CaLa2Zn6 (P6/mmm) was studied in r²SCAN, where its formation enthalpy equals -0.4 eV per atom.
Within LDA, monoclinic TiPtGe (P21/m, #11) (remark: doubtful: it includes the strain energy of another functional's geometry) is found to have a formation enthalpy of -0.6 eV per atom.
rhombohedral InGa6Sb5As2 (R3m, #160) was studied in vdW-DF-C09 (remark: doubtful: it includes the strain energy of another functional's geometry), where its formation enthalpy equals -0.1 eV per atom.
monoclinic Sr2UP2O10 (C2/m, #12) was studied in GGA-PBEsol, where its formation enthalpy equals -2.9 eV per atom.
monoclinic NbSnS4 (P2/m, #10) was studied in r2SCAN+D3(BJ), where its formation enthalpy equals -0.9 eV per atom.
monoclinic CoNi2Ge4 (C2/m, #12) was studied in GGA-PBEsol, where its formation enthalpy equals -0.3 eV per atom.
Within r²SCAN, tetragonal Au2CuP (P4/mmm, #123) is found to have a formation enthalpy of 0.3 eV per atom.
Within GGA-PBEsol, GdCoIn5 (P4/mmm) is found to have a formation enthalpy of -0.3 eV per atom.
Within GGA-PBEsol, tetragonal W2RuAg (P4/mmm, #123) is found to have a formation enthalpy of 0.4 eV per atom.
rhombohedral CdMnS2 (R3m, #160) was studied in GGA-PBEsol (remark: not the ground state), where its formation enthalpy equals -0.5 eV per atom.
Within OFR2, orthorhombic ordered In0.5Ga0.5Bi (Amm2, #38) (remark: doubtful: it includes the strain energy of another functional's geometry) is found to have a formation enthalpy of 0.0 eV per atom.
Tl2S (C2/m) was studied in WC (remark: doubtful: it includes the strain energy of another functional's geometry), where its formation enthalpy equals -0.3 eV per atom. As measured, Tl2S (R-3) has a formation enthalpy of -97.1 kJ/mol, or -0.335 eV/atom (298 K).
MnFe3N4 (Pc) was studied in vdW-DF-cx (remark: doubtful: it includes the strain energy of another functional's geometry), where its formation enthalpy equals -0.5 eV per atom.
monoclinic Cr3AgO8 (C2/m, #12) was studied in GGA-PBEsol, where its formation enthalpy equals -1.7 eV per atom.
trigonal MgGeF6 (P-31c, #163) was studied in BEEF-vdW (remark: doubtful: it includes the strain energy of another functional's geometry), where its formation enthalpy equals -2.9 eV per atom.
Within LDA, Y6FeSb2 (P-62m) is found to have a formation enthalpy of -0.6 eV per atom.
tetragonal MnCu5P (P4/mmm, #123) was studied in GGA-PBEsol, where its formation enthalpy equals 0.1 eV per atom.
trigonal Cu2SrSe2 (P-3m1, #164) was studied in r²SCAN, where its formation enthalpy equals -1.0 eV per atom.
Within HSE, rhombohedral Pb3Hg2S4Te (R3m, #160) (remark: doubtful: it includes the strain energy of another functional's geometry) is found to have a formation enthalpy of -0.3 eV per atom.
Co5Fe3 (Pmmm) was studied in PET-OMat-S (machine-learned potential), where its formation enthalpy equals 0.0 eV per atom.
VTaSi (I4/mmm) was studied in LDA (remark: doubtful: it includes the strain energy of another functional's geometry), where its formation enthalpy equals -0.2 eV per atom.
Within r²SCAN, trigonal Sr5TaSb3O15 (P3m1, #156) is found to have a formation enthalpy of -2.6 eV per atom.
tetragonal CsRbVF2Br4 (I-4m2, #119) was studied in HSE, where its formation enthalpy equals -2.1 eV per atom.
tetragonal TiNi6Bi (P4/mmm, #123) was studied in r²SCAN, where its formation enthalpy equals -0.1 eV per atom.
trigonal Hf2SnSe3Te3 (P3m1, #156) was studied in rev-vdW-DF2, where its formation enthalpy equals -0.8 eV per atom.
rhombohedral Mn2MoN (R-3m, #166) was studied in PET-OMat-S (machine-learned potential) (remark: not the ground state), where its formation enthalpy equals -0.1 eV per atom.
NbPt2 (Immm) was studied in RPA@r2SCAN, where its formation enthalpy equals -0.8 eV per atom.
Within HSE, NbCoNiCu (Pmmm) is found to have a formation enthalpy of 0.2 eV per atom.
Within GGA-PBEsol, orthorhombic Sc8Mn3SnN2 (Amm2, #38) is found to have a formation enthalpy of -0.4 eV per atom.
Within r²SCAN, trigonal NiPbTeO6 (P312, #149) is found to have a formation enthalpy of -1.2 eV per atom.
trigonal ordered LiTaSe1.5S0.5 (P3m1, #156) was studied in PET-OMAD-S (machine-learned potential), where its formation enthalpy equals -1.1 eV per atom.
Within HSE, tetragonal BaV5O8 (P4/m, #83) (remark: doubtful: it includes the strain energy of another functional's geometry) is found to have a formation enthalpy of -2.5 eV per atom.